First-principles data

formula; space group; system; theory; remark; result
BaMgAu2Zn; -; (100) thin film, roughly 9 Å in thickness, outermost Au sites occupied by Ag; r²SCAN; -; N(E) within ~0.2 eV of EF 0.502 states/eV per atom
orthorhombic CdSn2S3; Imm2; -; LDA; -; calculated highest occupied to lowest unoccupied eigenvalue gap 0.193 eV
SnGe3Se3Te; Cm; -; GGA-PBEsol; -; formation enthalpy -0.25 eV per atom
monoclinic Cu2Ru3O8(100) slab; C2/m; 4.7 Å slab; GGA-PBEsol; -; E_surf 0.35 J m-2
hexagonal Co3Zn(11-20) slab; P-6m2; 5.0 Å slab; HSE12s; doubtful: it includes the strain energy of another functional's geometry; E_surf 1.04 J m-2
rhombohedral In5AlAsP5; R3; -; PET-OMAD-S (machine-learned potential); -; "single-crystal elastic constant C44 25.95 GPa; maximum phonon frequency at Γ (simulation cell) 391.2 cm^-1; ΔH_mix relative to In5AlAs6 (R3) and In5AlP6 (R3) 2.478 meV atom⁻¹; Poisson's ratio (Voigt–Reuss–Hill average) 0.300; Vickers hardness (empirical model) 4.532 GPa; polycrystalline longitudinal elastic wave velocity vl 4.776 km s⁻¹"
tetragonal MgTi2O4; I4_1/amd; Cu atom occupying a Mg lattice site, substituted fraction x = 1/4; GFN1-xTB (tight binding); -; N(E) within ~0.4 eV of EF 1.083 states/eV per atom
tetragonal NbRh2Al(110) slab; P4/mmm; 8.1 Å slab; r²SCAN; -; work function 4.58 eV